Simulation summary

## Cu-Sn compound Cu₇Sn₃ (space group C2/m), ε = +3% along [001], all other strain components zero
r²SCAN results
mean distance to the nearest neighbour: 2.676 Å
shortest distance from Sn to its first shell of neighbours: 2.681 Å
longest distance from Sn to its first shell of neighbours: 3.100 Å

## Ti-Co-Ni compound TiCoNi₂ (space group P4/mmm), keeping the TiNi₂Pd lattice
r²SCAN results
mean distance to the nearest neighbour: 2.605 Å
mean distance from the Co site to its 12 nearest neighbours: 2.612 Å

## Zr2Pt2Se7Te (space group P3m1), +3.6% shear strain between [1-100] and [11-20]
r2SCAN+D3(BJ) results
mean distance to the nearest neighbour: 2.608 Å
shortest distance from Te to its first shell of neighbours: 2.606 Å
longest distance from Te to its first shell of neighbours: 2.621 Å

## W₅Se₆Te₄ (space group P3̄m1), keeping the Pt₅Se₆Te₄ lattice
r2SCAN+rVV10 results
mean distance to the nearest neighbour: 2.637 Å
mean distance from the W site to its 6 nearest neighbours: 2.652 Å

## CeAuOS (space group Cmme), +5.4% [010]/[001] shear strain
GGA-PBEsol results
mean distance to the nearest neighbour: 2.372 Å
shortest distance from Au to its first shell of neighbours: 2.421 Å
longest distance from Au to its first shell of neighbours: 2.421 Å

## LaCoAs (space group I41md), on the lattice of LaPtAs
r²SCAN results
mean distance to the nearest neighbour: 2.709 Å
mean distance from the Co site to its 3 nearest neighbours: 2.490 Å

## Sm-Mn-Sn compound SmMn₂Sn₂ (space group I4/mmm), keeping the SmMn₂Ge₂ lattice
GGA-PBEsol results
mean distance to the nearest neighbour: 2.554 Å
mean distance from the Sn site to its 5 nearest neighbours: 2.459 Å

## K₂Sc₂O₂TeS (space group Pmm2), keeping the K₂Ga₂O₂TeS lattice
r²SCAN results
mean distance to the nearest neighbour: 2.278 Å
mean distance from the Sc site to its 2 nearest neighbours: 1.976 Å

## Mg4IrPtAl2 (space group P-6m2), +2% biaxial strain in the (0001) plane, other dimensions held
r²SCAN results
mean distance to the nearest neighbour: 2.704 Å
shortest distance from Pt to its first shell of neighbours: 2.545 Å
longest distance from Pt to its first shell of neighbours: 2.545 Å

## YSc2Hf3N6 (space group C2/m), +3% biaxial strain in the (010) plane, other dimensions held
r²SCAN results
mean distance to the nearest neighbour: 2.272 Å
shortest distance from N to its first shell of neighbours: 2.225 Å
longest distance from N to its first shell of neighbours: 2.438 Å

## niobium tin sulfide (NbSn₂S₆) (space group C2/m), keeping the VSn₂S₆ lattice
r2SCAN+D3(BJ) results
mean distance to the nearest neighbour: 2.494 Å
mean distance from the Nb site to its 6 nearest neighbours: 2.481 Å

## Mn-Fe-Co-Ga compound MnFeCo₄Ga₂ (space group R3m), +3.6% (112̄0) biaxial strain, out-of-plane dimension fixed
GGA-PBEsol results
mean distance to the nearest neighbour: 2.458 Å
shortest distance from Ga to its first shell of neighbours: 2.446 Å
longest distance from Ga to its first shell of neighbours: 2.998 Å

## Co-Ni compound CoNi₃ (space group P6̄m2), +1.5% (0001) biaxial strain, out-of-plane dimension fixed
r²SCAN results
mean distance to the nearest neighbour: 2.474 Å
shortest distance from Ni to its first shell of neighbours: 2.468 Å
longest distance from Ni to its first shell of neighbours: 2.497 Å

## CaF2-type FeSi₂, +1.5% (111) biaxial strain, out-of-plane dimension fixed
r²SCAN results
mean distance to the nearest neighbour: 2.334 Å
shortest distance from Fe to its first shell of neighbours: 2.334 Å
longest distance from Fe to its first shell of neighbours: 2.338 Å

## KCN₅O₂ (space group Cc), -1.5% (001) biaxial strain, out-of-plane dimension fixed
HSE results
mean distance to the nearest neighbour: 1.451 Å
shortest distance from C to its first shell of neighbours: 1.326 Å
longest distance from C to its first shell of neighbours: 1.421 Å

## Mg3Sn3Se2Te4 (space group C2/m), +3% uniaxial strain along [001], other dimensions held
HSE results
mean distance to the nearest neighbour: 2.895 Å
shortest distance from Te to its first shell of neighbours: 2.940 Å
longest distance from Te to its first shell of neighbours: 3.379 Å

## tungsten vanadium oxide (WVO₄) (space group I4₁md), ε = +3% along [100], all other strain components zero
r²SCAN results
mean distance to the nearest neighbour: 1.949 Å
shortest distance from V to its first shell of neighbours: 1.881 Å
longest distance from V to its first shell of neighbours: 2.200 Å

## indium aluminum zinc oxide (InAlZnO₄) (space group R3m), keeping the InGaZnO₄ lattice
GGA-PBEsol results
mean distance to the nearest neighbour: 1.972 Å
mean distance from the Al site to its 5 nearest neighbours: 1.908 Å

## CuGeO₃ (space group P2₁/c), +3% (001) biaxial strain, out-of-plane dimension fixed
r²SCAN results
mean distance to the nearest neighbour: 1.852 Å
shortest distance from O to its first shell of neighbours: 1.800 Å
longest distance from O to its first shell of neighbours: 2.230 Å

## SrAlB₂O₆ (space group R3̄), keeping the SrInB₂O₆ lattice
GGA-PBEsol results
mean distance to the nearest neighbour: 1.581 Å
mean distance from the Al site to its 6 nearest neighbours: 1.927 Å

## Pt-In compound Pt₇In (space group Fm3̄m), keeping the Hg₇In lattice
r²SCAN results
mean distance to the nearest neighbour: 3.353 Å
mean distance from the Pt site to its 12 nearest neighbours: 3.353 Å

## Ba2RuZnO6 (space group I4/mmm), on the lattice of Sr2RuZnO6
r²SCAN results
mean distance to the nearest neighbour: 2.083 Å
mean distance from the Ba site to its 12 nearest neighbours: 2.786 Å

## SrRu2Pb2 (space group I4/mmm), on the lattice of SrRu2Ge2
r²SCAN results
mean distance to the nearest neighbour: 2.669 Å
mean distance from the Pb site to its 4 nearest neighbours: 2.505 Å

## LuCl3 (space group P63/m), on the lattice of LuBr3
r2SCAN+D3(BJ) results
mean distance to the nearest neighbour: 2.660 Å
mean distance from the Cl site to its 2 nearest neighbours: 2.660 Å